DFT results

Formula	Case	Functional	Remark	Result
N<sub>2</sub> on bare TiN(111) (Ti termination)	coverage 1.08 per nm², intact	rev-vdW-DF2	the program warned about an electronic state	min. d(N–Ti), adsorbate N to surface Ti 2.03 Å
N<sub>2</sub>O* on rutile TiO<sub>2</sub>(110) chlorinated with 2.6 on-top and 2.6 bridging Cl per nm²	coverage 0.87 per nm², intact	r2SCAN+rVV10	-	min. d(N–Ti), adsorbate N to surface Ti 2.38 Å; largest change in N-O bond length on adsorption -0.015 Å; largest Δr(N–N) upon adsorption 0.000 Å